The (0001) face of TlSbO3 (R-3, No. 148) was studied in band alignment in G0W0 (on r2SCAN's bands), where its ionisation energy by G0W0 at the most stable face equals 6.50 eV and its electron affinity by G0W0 equals 2.44 eV.
Within r2SCAN, the (110) face of TlGaO2 (Ima2, No. 46) is found to have a surface energy of 0.6 J/m2.
RbK2TmV2O8 (P-3m1, No. 164) was studied in r2SCAN, where its density equals 4.09 g/cm³ and its energy above competing phases equals -11 meV/atom.
Within r2SCAN+rVV10, ordered WTe1.5Se0.5 (Cmce, No. 64) is found to have a shear modulus of 32 GPa and a Young's modulus of 77 GPa.